Simulation summary

Task: estimate the PBE+D4 result for the (0 1 0) face of Ga2BaAs2 [No. 14] (19.7 Å thick film).
Answer: E_vac − E_VBM 3.5 eV

Q: What does WC give for a sheet of CrBr3?
A: The E_vac − E_VBM is 6.3 eV.

Task: estimate the HSE06@PBE result for the (1 1 0) face of zircon-type HfSiO4 (7.0 Å thick film).
Answer: E_vac − E_VBM 9.1 eV

Q: What does DFT (PBEsol) give for a (10-10) surface slab of CdSe (around 15 angstroms thick, outermost selenium swapped out for tellurium)?
A: The E_vac − E_VBM is 5.1 eV.